DFT results

Tm2Si2O7 (P-1) / DFT (r2SCAN) / G-modulus 58.8 GPa / Young's modulus of elasticity 155 GPa / Poisson's ratio σ 0.31 / mass density 6.63 g/cc / bulk modulus of elasticity 132 GPa / A^U 1.4 [measured: Tm2Si2O7 (type C (monoclinic), C2/m): density 5.82 g/cm³ (powder, 293 K, pycnometer)]
MoInO4 (Cmmm) / r²SCAN+U / G-modulus 88.2 GPa / Young's modulus of elasticity 232 GPa / Poisson's ratio σ 0.31 / mass density 6.31 g/cc / bulk modulus of elasticity 205 GPa / A^U 1.8
Al9Pd2Sr (I41/amd) / DFT (r2SCAN) / G-modulus 34.6 GPa / Young's modulus of elasticity 92.2 GPa / Poisson's ratio σ 0.33 / mass density 4.33 g/cc / bulk modulus of elasticity 91.8 GPa / A^U 0.66
Pd5MgCa4 (P4/mmm) / DFT (r2SCAN) / G-modulus 23.8 GPa / Young's modulus of elasticity 63.6 GPa / Poisson's ratio σ 0.34 / mass density 5.85 g/cc / bulk modulus of elasticity 65.7 GPa / A^U 0.53
Sn4In4Ag (I-42m) / DFT (r2SCAN) / G-modulus 8.7 GPa / Young's modulus of elasticity 24.7 GPa / Poisson's ratio σ 0.42 / mass density 7.04 g/cc / bulk modulus of elasticity 50.4 GPa / A^U 1.7
LaBa3Sb2O9 (P-3m1) / DFT (r2SCAN) / G-modulus 62.1 GPa / Young's modulus of elasticity 159 GPa / Poisson's ratio σ 0.28 / mass density 6.50 g/cc / bulk modulus of elasticity 120 GPa / A^U 0.44
PtCaGe (Pnma) / DFT (r2SCAN) / G-modulus 39.6 GPa / Young's modulus of elasticity 105 GPa / Poisson's ratio σ 0.33 / mass density 8.69 g/cc / bulk modulus of elasticity 98.3 GPa / A^U 0.38
YAsO (Imm2) / DFT (r2SCAN) / G-modulus 37.1 GPa / Young's modulus of elasticity 98.6 GPa / Poisson's ratio σ 0.33 / mass density 5.40 g/cc / bulk modulus of elasticity 95.7 GPa / A^U 3.9
Co2As2O5 (P-1) / r²SCAN+U / G-modulus 27.5 GPa / Young's modulus of elasticity 69.2 GPa / Poisson's ratio σ 0.26 / mass density 4.76 g/cc / bulk modulus of elasticity 41.6 GPa / A^U 1.0
Zn7Ba2F18 (P-1) / DFT (r2SCAN) / G-modulus 31.3 GPa / Young's modulus of elasticity 82.9 GPa / Poisson's ratio σ 0.33 / mass density 5.23 g/cc / bulk modulus of elasticity 78.7 GPa / A^U 0.18
ScAg2Au8 (C2/m) / DFT (r2SCAN) / G-modulus 33.7 GPa / Young's modulus of elasticity 93.4 GPa / Poisson's ratio σ 0.39 / mass density 15.7 g/cc / bulk modulus of elasticity 137 GPa / A^U 0.75
MoSnInO6 (P42nm) / r²SCAN+U / G-modulus 94.1 GPa / Young's modulus of elasticity 246 GPa / Poisson's ratio σ 0.31 / mass density 6.52 g/cc / bulk modulus of elasticity 210 GPa / A^U 1.3